[GAM] Pd13In3 [Amm2], neutral vacancy on the Pd sublattice (site 5 of 7), cell size N_atoms = 32: DOS near E_F (about ±0.4 eV) = 0.760 states/eV per atom